First-principles data

Within DFT (r2SCAN), Li2Si2O5 (space group Ccc2) is found to have an optical dielectric constant calculated with r2SCAN of 2.41.
Within DFT (r2SCAN), Gd2CH2 (space group No. 164) is found to have a formation energy per atom of -0.57 eV/atom.
KTaF6 (potassium hexafluorotantalate) (space group No. 148) was studied in PBE0, where its formation energy per atom equals -3.40 eV/atom.
cubic antiperovskite BiBa3N was studied in DFT (PBE), where its mean atomic volume equals 34.5 Å3/atom.